First-principles data

YNbO4 (yttrium orthoniobate) [P2/c], under biaxial strain of -0.75% in the (010) plane by GGA-PBE => energy relative to the unstrained cell 1.450 meV/atom, mean in-plane stress, positive in tension -2.395 GPa
In3AlB2N6 [Cm] by r²SCAN => hole mass (harmonic mean over directions) 0.429 m_e
TaN (tantalum(III) nitride) [P-62m], under biaxial strain of +1.5% in the (10-10) plane by GGA-PBEsol => density of states within about 0.2 eV of the Fermi level 0.102 states/eV per atom, energy relative to the unstrained cell 10.31 meV/atom, mean in-plane stress, positive in tension 9.564 GPa
K2RbBiCl6 [Fm-3m], pressure: 4.5 GPa by GGA-PBEsol => calculated band gap 3.37 eV
Al2PAs [R3m], uniaxially strained by -0.75% along [11-20] by GFN1-xTB (tight binding) => lowest optical phonon at the zone centre (negative if imaginary) 65.34 cm⁻¹
B1 zinc monoxide, under biaxial strain of -2% in the (110) plane by GW (G0W0 from PBE) => calculated smallest direct gap 2.965 eV; vs measured: unstrained ZnO (P63mc): band gap = 3.2 eV (bulk)
Pt2Ni2SiGe3 [Pm], -2% biaxial strain in the (001) plane by MACE-MPA-0 (machine-learned potential) => energy relative to the unstrained cell 7.524 meV/atom, mean in-plane stress, positive in tension -4.072 GPa
VSeO5 [Pnma] by GGA-PBE => largest spin moment on one atom 0.767 μB
MgCd2ZnSe4 [P3m1] by GGA-PBEsol => formation energy -0.73 eV/atom
TaVO5 [P2_1/m], [010], [001] shear strain component = +2.25% by GGA-PBE => mean distance to the nearest neighbour 1.795 Å, shortest distance from O to its first shell of neighbours 1.604 Å, longest distance from O to its first shell of neighbours 2.016 Å
Y2Hf2O7 (yttrium hafnate) [Fd-3m], at the lattice parameters of Y2Ru2O7 by GGA-PBEsol => calculated smallest direct gap 2.743 eV
RuCoNi2 [R3m], at the lattice parameters of FeCoNi2 by GGA-PBEsol => density of states within about 0.2 eV of the Fermi level 1.292 states/eV per atom, spin polarisation near the Fermi level -21.72 %, largest spin moment on one atom 1.559 μB
Ruddlesden-Popper Sr2SnO4 [I4/mmm], -1.5% biaxial strain in the (001) plane by PET-MAD-S 1.6 (machine-learned potential) => energy relative to the unstrained cell 5.136 meV/atom, mean in-plane stress, positive in tension -3.844 GPa
TlBiMo2O6 [Pmm2], under biaxial strain of +3% in the (100) plane by r²SCAN+rVV10 => density of states within about 0.2 eV of the Fermi level 0.290 states/eV per atom, mean in-plane stress, positive in tension 8.787 GPa
Sn2GeSi [P-4m2] by GGA-PBEsol => lattice constant a 4.282 Å, lattice constant c 6.051 Å, density 5.061 g/cm³, mean distance to the nearest neighbour 2.614 Å
2H-tungsten(IV) telluride by HSE06@PBE => calculated smallest direct gap 1.439 eV
CsSb2Se4 [P-1], +3% (001) biaxial strain, out-of-plane dimension fixed by HSEsol (remark: doubtful: the step to a band edge, which was taken from another method's bands, may not hold here) => calculated band gap 1.48 eV
Bi2Se3 (dibismuth triselenide) [Pnma], under biaxial strain of -1.6% in the (010) plane by PBE+D3(BJ) => calculated smallest direct gap 0.856 eV; vs measured: unstrained Bi2Se3 (rhombohedral, R-3m): band gap = 0.3 eV (single crystal)
ScSbO4 [Cmmm], [001], [010] shear strain component = +3.6% by GGA-PBE => static dielectric constant 15.3
Ti3Ni3Ga2B [Amm2] by PET-OMat-S (machine-learned potential) => volume 13.1 Å³/atom
ZrGeO4 (zirconium orthogermanate) [Cmmm] by r²SCAN (remark: doubtful: it includes the strain energy of another functional's geometry) => formation energy -2.66 eV/atom
SrMnCoAs2 [I-4m2], -1.6% biaxial strain in the (001) plane by GGA-PBEsol => net magnetic moment 0.31 μB/atom
Pt2AgNiSi4 [Pm] by r²SCAN (remark: doubtful: it includes the strain energy of another functional's geometry) => formation energy -0.34 eV/atom
ReMn2Cu3Al6 [C2/m], uniaxially strained by +4.5% along [001] by GGA-PBE => density of states within about 0.4 eV of the Fermi level 0.455 states/eV per atom, spin polarisation near the Fermi level -14.39 %, largest spin moment on one atom 2.594 μB, energy relative to the unstrained cell 6.493 meV/atom, uniaxial stress, positive in tension 3.433 GPa